DFT results

Na<sub>3</sub>Ba<sub>3</sub>As<sub>2</sub>P (P-62m) by r2SCAN+rVV10 → n(P 3p) per atom summed over filled states 4.8, VBM-referenced center of mass of the occupied P 3p partial DOS -1.28 eV
Mg<sub>2</sub>TeS<sub>4</sub> (Fdd2) by r²SCAN → n(Te 5s) per atom summed over filled states 1.9, VBM-referenced center of mass of the occupied Te 5s partial DOS -11.46 eV, n(Te 5p) per atom summed over filled states 3.0, n(S 3p) per atom summed over filled states 5.0, VBM-referenced center of mass of the occupied S 3p partial DOS -2.66 eV
La<sub>2</sub>HfCo (Pnma) by r²SCAN → n(Co 3d) per atom summed over filled states 7.9, band center ε_3d − E<sub>F</sub> of occupied Co states -1.81 eV
Sr2AgZn3Ge4 (P-4m2) by r²SCAN → n(Ag 4d) per atom summed over filled states 9.8, band center ε_4d − E<sub>F</sub> of occupied Ag states -5.09 eV, n(Zn 3d) per atom summed over filled states 10, band center ε_3d − E<sub>F</sub> of occupied Zn states -7.55 eV, n(Ge 4s) per atom summed over filled states 1.7, band center ε_4s − E<sub>F</sub> of occupied Ge states -8.35 eV
SrRh<sub>3</sub>Sn<sub>2</sub> (P6/mmm) by r²SCAN → n(Rh 4d) per atom summed over filled states 8.6, band center ε_4d − E<sub>F</sub> of occupied Rh states -2.07 eV, n(Sn 5s) per atom summed over filled states 1.4, band center ε_5s − E<sub>F</sub> of occupied Sn states -8.06 eV, n(Sn 5p) per atom summed over filled states 2.7, band center ε_5p − E<sub>F</sub> of occupied Sn states -3.36 eV
La3GaSi3 (Imm2) by r²SCAN → n(La 5d) per atom summed over filled states 2.2, band center ε_5d − E<sub>F</sub> of occupied La states -1.94 eV, n(La 4f) per atom summed over filled states 0.1, band center ε_4f − E<sub>F</sub> of occupied La states -1.66 eV, n(Ga 4s) per atom summed over filled states 1.0, band center ε_4s − E<sub>F</sub> of occupied Ga states -7.24 eV
CsBiHgTe<sub>3</sub> (Cmcm) by r2SCAN+rVV10 → n(Cs 5p) per atom summed over filled states 6.0, VBM-referenced center of mass of the occupied Cs 5p partial DOS -8.28 eV, n(Bi 6s) per atom summed over filled states 2.0, VBM-referenced center of mass of the occupied Bi 6s partial DOS -10.42 eV, n(Bi 6p) per atom summed over filled states 2.5, n(Hg 5d) per atom summed over filled states 10
Rb<sub>5</sub>SbO<sub>5</sub> (C2/c) by r²SCAN → n(O 2p) per atom summed over filled states 5.2, VBM-referenced center of mass of the occupied O 2p partial DOS -1.25 eV
β-GaS (P6<sub>3</sub>/mmc) by r2SCAN+rVV10 → n(Ga 4s) per atom summed over filled states 1.0, VBM-referenced center of mass of the occupied Ga 4s partial DOS -6.98 eV, n(Ga 4p) per atom summed over filled states 1.8, n(S 3p) per atom summed over filled states 4.5, VBM-referenced center of mass of the occupied S 3p partial DOS -3.46 eV
PtAuGa4 (P4/mmm) by r²SCAN → n(Pt 5d) per atom summed over filled states 8.9, band center ε_5d − E<sub>F</sub> of occupied Pt states -4.10 eV, n(Au 5d) per atom summed over filled states 9.5, band center ε_5d − E<sub>F</sub> of occupied Au states -5.69 eV, n(Ga 4s) per atom summed over filled states 1.2, band center ε_4s − E<sub>F</sub> of occupied Ga states -6.60 eV
SrCa3Ag8 (R3m) by r²SCAN → n(Ag 4d) per atom summed over filled states 9.9, band center ε_4d − E<sub>F</sub> of occupied Ag states -4.93 eV
Cd<sub>2</sub>GeCl<sub>6</sub> (P-31m) by r2SCAN+rVV10 → n(Cd 4d) per atom summed over filled states 10, VBM-referenced center of mass of the occupied Cd 4d partial DOS -7.67 eV, n(Ge 4s) per atom summed over filled states 2.0, VBM-referenced center of mass of the occupied Ge 4s partial DOS -5.72 eV, n(Ge 4p) per atom summed over filled states 1.5, n(Cl 3p) per atom summed over filled states 5.5
Zr2Pd9Zn (P4/mmm) by r²SCAN → n(Zr 4d) per atom summed over filled states 2.8, band center ε_4d − E<sub>F</sub> of occupied Zr states -3.10 eV, n(Pd 4d) per atom summed over filled states 9.3, band center ε_4d − E<sub>F</sub> of occupied Pd states -2.88 eV, n(Zn 3d) per atom summed over filled states 10, band center ε_3d − E<sub>F</sub> of occupied Zn states -6.86 eV
CrTiNbO<sub>6</sub> (P4<sub>2</sub>nm) by r2SCAN+U → n(O 2p) per atom summed over filled states 4.9, VBM-referenced center of mass of the occupied O 2p partial DOS -3.26 eV
RhIr<sub>2</sub>Sn<sub>4</sub> (R-3m) by r²SCAN → n(Sn 5p) per atom summed over filled states 2.5, band center ε_5p − E<sub>F</sub> of occupied Sn states -3.62 eV
YTiGe (I4/mmm) by r²SCAN → n(Ge 4p) per atom summed over filled states 3.3, band center ε_4p − E<sub>F</sub> of occupied Ge states -2.38 eV
Cs<sub>2</sub>Pa<sub>2</sub>PuTe<sub>6</sub> (C2/m) by r2SCAN+rVV10 → n(Pu 5f) per atom summed over filled states 5.6, band center ε_5f − E<sub>F</sub> of occupied Pu states -0.79 eV, n(Te 5s) per atom summed over filled states 1.7, band center ε_5s − E<sub>F</sub> of occupied Te states -11.49 eV, n(Te 5p) per atom summed over filled states 4.5, band center ε_5p − E<sub>F</sub> of occupied Te states -3.01 eV
Ba4RuCuZn2 (P-6m2) by r2SCAN+rVV10 → n(Zn 3d) per atom summed over filled states 10, band center ε_3d − E<sub>F</sub> of occupied Zn states -7.18 eV
C<sub>26</sub>H<sub>24</sub>Cd<sub>2</sub>N<sub>6</sub>O<sub>14</sub> (P-1) by r2SCAN+rVV10 → n(N 2p) per atom summed over filled states 2.9, VBM-referenced center of mass of the occupied N 2p partial DOS -5.44 eV, n(H 1s) per atom summed over filled states 0.6, VBM-referenced center of mass of the occupied H 1s partial DOS -5.79 eV, n(Cd 4d) per atom summed over filled states 10, VBM-referenced center of mass of the occupied Cd 4d partial DOS -6.30 eV
LuWO4Cl (P-1) by r²SCAN → n(Lu 5d) per atom summed over filled states 1.1, VBM-referenced center of mass of the occupied Lu 5d partial DOS -3.21 eV, n(Lu 4f) per atom summed over filled states 14, VBM-referenced center of mass of the occupied Lu 4f partial DOS -2.40 eV, n(W 5d) per atom summed over filled states 3.1, VBM-referenced center of mass of the occupied W 5d partial DOS -4.49 eV
Ho7Rh3 (P63mc) by r²SCAN → n(Ho 5d) per atom summed over filled states 2.0, band center ε_5d − E<sub>F</sub> of occupied Ho states -1.96 eV, n(Rh 4d) per atom summed over filled states 8.4, band center ε_4d − E<sub>F</sub> of occupied Rh states -2.83 eV
HgGaSeBr (P3m1) by r2SCAN+rVV10 → n(Hg 5d) per atom summed over filled states 10, VBM-referenced center of mass of the occupied Hg 5d partial DOS -4.81 eV, n(Ga 4s) per atom summed over filled states 1.0, VBM-referenced center of mass of the occupied Ga 4s partial DOS -7.85 eV, n(Ga 4p) per atom summed over filled states 1.7, n(Se 4p) per atom summed over filled states 4.4
Ba8RhPd2In (P2/m) by r²SCAN → n(Ba 5p) per atom summed over filled states 6.0, band center ε_5p − E<sub>F</sub> of occupied Ba states -14.28 eV, n(Rh 4d) per atom summed over filled states 9.1, band center ε_4d − E<sub>F</sub> of occupied Rh states -1.77 eV, n(Pd 4d) per atom summed over filled states 9.7, band center ε_4d − E<sub>F</sub> of occupied Pd states -2.78 eV
cubic Mn<sub>2</sub>NiGa by r²SCAN → n(Mn 3d) per atom summed over filled states 5.6, band center ε_3d − E<sub>F</sub> of occupied Mn states -3.28 eV, n(Ni 3d) per atom summed over filled states 8.9, band center ε_3d − E<sub>F</sub> of occupied Ni states -2.04 eV, n(Ga 4s) per atom summed over filled states 1.3, band center ε_4s − E<sub>F</sub> of occupied Ga states -7.52 eV